Simulation summary

amorphous InGaZnO4, O atom (bonded to 3 In and 1 Ga; 3.81 Å from the defect) at an O vacancy holding one H (charge -1; as H on metal; the missing O was bonded to 1 In and 3 Zn; nearest metals In at 1.4 Å, Zn at 2.2 Å, Zn at 2.4 Å, Zn at 3.0 Å and In at 3.2 Å) by HSE06 on r2SCAN geometries (remark: such values missed their lab check; a learned potential made the glass; metals trap two of the electrons, and in HSE06 such forms are almost never as stable as charge +1; includes a lasting rearrangement of the glass) => nuclear quadrupole coupling constant C_Q of ¹⁷O -1.62 MHz